According to ωB97M-V//ωB97X-D3(BJ), the gas-phase dissociation LaH(NMe2)2⁺ → LaH(NMe2) + NMe2⁺ (rearranged) (remark: not checked against measurements) has a 0 K dissociation energy of 2.49 eV.
At the ωB97M-V//ωB97X-D3(BJ) level, the gas-phase dissociation MoO2H(iPr-amd)⁻ → MoO2H⁻ + iPr-amd (iPr-amd: N,N'-diisopropylacetamidinato) (remark: not checked against measurements) shows a 0 K dissociation energy of 3.36 eV.
According to ωB97M-V//ωB97X-D3(BJ), the gas-phase dissociation NbO(OH)(OiPr)2⁺ → Nb(OH)(OiPr)2 + O⁺ (remark: not checked against measurements; a ground state's spin is unsure) has a 0 K dissociation energy of 12.05 eV.
According to ωB97M-V//ωB97X-D3(BJ), the gas-phase dissociation SeMe(NiPr2)⁺ → SeMe⁺ + NiPr2 (remark: not checked against measurements; the ion is at best metastable) has a 0 K dissociation energy of 3.76 eV.
According to ωB97M-V//ωB97X-D3(BJ), the gas-phase dissociation Hf(OMe)4(thf)⁺ → Hf(OMe)3(thf)⁺ + OCH3 (thf: tetrahydrofuran) (remark: not checked against measurements) has a 0 K dissociation energy of 0.96 eV.
According to ωB97M-V//ωB97X-D3(BJ), the gas-phase dissociation NbCl4(OtBu)⁺ → NbCl3(OtBu)⁺ + Cl (remark: not checked against measurements; the ion is at best metastable) has a 0 K dissociation energy of 0.52 eV.
According to ωB97M-V//ωB97X-D3(BJ), the gas-phase dissociation ScH(OiPr)2⁻ → Sc(OiPr)2⁻ + H (remark: not checked against measurements) has a 0 K dissociation energy of 2.78 eV.
According to ωB97M-V//ωB97X-D3(BJ), the gas-phase dissociation Hf(OMe)4(SMe2)⁻ (in loosely held pieces) → Hf(OMe)3(SMe2) + OCH3⁻ (remark: not checked against measurements) has a 0 K dissociation energy of 3.73 eV.
At the ωB97M-V//ωB97X-D3(BJ) level, the gas-phase dissociation V(NtBu)Cl3⁻ → VCl3 + NtBu⁻ (remark: not checked against measurements; the double hybrid and the other functionals disagree) shows a 0 K dissociation energy of 6.23 eV.
At the ωB97M-V//ωB97X-D3(BJ) level, the gas-phase dissociation SeH(OSiMe3)⁺ → SeH⁺ + OSiMe3 (remark: not checked against measurements) shows a 0 K dissociation energy of 4.17 eV.
According to ωB97M-V//ωB97X-D3(BJ), the gas-phase dissociation of MgCl(NiPr2)⁺ into MgCl + rearranged NiPr2⁺ (remark: not checked against measurements) has a 0 K dissociation energy of 0.42 eV.
According to ωB97M-V//ωB97X-D3(BJ), the gas-phase dissociation TaF4(NiPr2)⁺ → TaF3(NiPr2)⁺ (rearranged) + F (remark: not checked against measurements; the ion is at best metastable) has a 0 K dissociation energy of 3.70 eV.
At the ωB97M-V//ωB97X-D3(BJ) level, the gas-phase dissociation NbCl4(NEtMe)⁺ → NbCl3(NEtMe) + Cl⁺ (remark: not checked against measurements; the ion is at best metastable) shows a 0 K dissociation energy of 7.50 eV.
At the ωB97M-V//ωB97X-D3(BJ) level, the gas-phase dissociation Cr(CO)5(SMe2)⁺ → Cr(CO)4(SMe2)⁺ + CO (remark: not checked against measurements; far from the other functionals; the double hybrid and the other functionals disagree; a ground state's spin is unsure) shows a 0 K dissociation energy of 1.22 eV.
According to ωB97M-V//ωB97X-D3(BJ), the gas-phase dissociation NbPhF4⁺ → NbPhF3⁺ + F (remark: not checked against measurements) has a 0 K dissociation energy of 3.25 eV.
At the ωB97M-V//ωB97X-D3(BJ) level, the gas-phase dissociation Ti(SiMe3)(OMe)3⁺ (rearranged) → Ti(OMe)3 + SiMe3⁺ (remark: not checked against measurements) shows a 0 K dissociation energy of 2.81 eV.